Formula; Space group; System; Theory; Theoretical bandgap [eV]
BiAsSeTe2; No. 160; freestanding sheet, 2 layers thick; DFT-LDA; 0.37